Simulation summary

1. PdSe2 (Pa-3), O substituting for Se, 1 in 16: HSE06 substitution energy 0.14 eV